crystal, case, theory, remark, result
zinc gallium selenide, two-dimensional (2D) nanosheet, r²SCAN, -, average two-dimensional elastic modulus E2D 107.9 N/m
gallium(II) telluride, two-dimensional (2D) nanosheet, MACE-MPA-0 (machine-learned potential), -, average two-dimensional elastic modulus E2D 50.00 N/m
antimony, two-dimensional (2D) nanosheet, LDA, -, average two-dimensional elastic modulus E2D 35.91 N/m
yttrium(III) chloride, two-dimensional (2D) nanosheet, SevenNet-0 (machine-learned potential), -, average two-dimensional elastic modulus E2D 12.25 N/m
zinc thioaluminate, two-dimensional (2D) nanosheet, GGA-PBEsol, -, average two-dimensional elastic modulus E2D 116.5 N/m
carbon, two-dimensional (2D) nanosheet, MACE-MPA-0 (machine-learned potential), -, average two-dimensional elastic modulus E2D 283.9 N/m
molybdenum disulphide, two-dimensional (2D) nanosheet, r²SCAN, -, average two-dimensional elastic modulus E2D 132.3 N/m
Bi2PbTe4, two-dimensional (2D) nanosheet, PET-OMat-S (machine-learned potential), -, average two-dimensional elastic modulus E2D 54.25 N/m
platinum(IV) sulfide, two-dimensional (2D) nanosheet, r2SCAN+SOC, -, average two-dimensional elastic modulus E2D 90.58 N/m
tungsten dioxide, two-dimensional (2D) nanosheet, LDA, -, average two-dimensional elastic modulus E2D 253.3 N/m
niobium disulphide, two-dimensional (2D) nanosheet, PET-OMat-S (machine-learned potential), -, average two-dimensional elastic modulus E2D 72.97 N/m
Sn2SSe, sheet, GGA-PBE, -, average two-dimensional elastic modulus E2D 29.04 N/m
MoSSe, two-dimensional (2D) nanosheet, GGA-PBEsol, -, average two-dimensional elastic modulus E2D 123.8 N/m
indium monoselenide, two-dimensional (2D) nanosheet, LDA, -, average two-dimensional elastic modulus E2D 52.67 N/m
tantalum ditelluride, two-dimensional (2D) nanosheet, PET-OMat-S (machine-learned potential), -, average two-dimensional elastic modulus E2D 39.96 N/m
PtSe2, sheet, r²SCAN, -, average two-dimensional elastic modulus E2D 74.76 N/m
SnSSe, sheet, CHGNet 0.3.0 (machine-learned potential), -, average two-dimensional elastic modulus E2D 23.95 N/m
WS2, sheet, Stillinger-Weber (force field), -, average two-dimensional elastic modulus E2D 123.3 N/m
antimony(III) telluride, two-dimensional (2D) nanosheet, GGA-PBE, -, average two-dimensional elastic modulus E2D 55.94 N/m
PbCl2, sheet, GGA-PBE, -, average two-dimensional elastic modulus E2D 16.20 N/m
magnesium dichloride, two-dimensional (2D) nanosheet, LAK, -, average two-dimensional elastic modulus E2D 42.29 N/m
tungsten diselenide, two-dimensional (2D) nanosheet, GGA-PBEsol, -, average two-dimensional elastic modulus E2D 125.3 N/m
boron nitride, two-dimensional (2D) nanosheet, GGA-PBE, -, average two-dimensional elastic modulus E2D 274.2 N/m
silicon, two-dimensional (2D) nanosheet, GGA-PBE, -, average two-dimensional elastic modulus E2D 72.32 N/m
Bi2S3, sheet, GGA-PBEsol, -, average two-dimensional elastic modulus E2D 69.08 N/m
Mo2S3Se, sheet, GGA-PBE, -, average two-dimensional elastic modulus E2D 121.3 N/m
W2SSe3, two-dimensional (2D) nanosheet, r²SCAN, -, average two-dimensional elastic modulus E2D 129.4 N/m
Sb2OSe2, two-dimensional (2D) nanosheet, GGA-PBE, "doubtful: the k-mesh, or the interpolation on it, may be too coarse", average two-dimensional elastic modulus E2D 109.8 N/m
CoCl2, sheet, LDA, -, average two-dimensional elastic modulus E2D 32.39 N/m; largest single-site spin moment (m_max) 2.417 μB
zirconium(IV) sulfide, two-dimensional (2D) nanosheet, r2SCAN+SOC, -, average two-dimensional elastic modulus E2D 78.86 N/m
WSSe, two-dimensional (2D) nanosheet, GGA-PBEsol, -, average two-dimensional elastic modulus E2D 123.3 N/m
VTe2, sheet, GGA-PBEsol, -, average two-dimensional elastic modulus E2D 50.35 N/m; largest single-site spin moment (m_max) 0.877 μB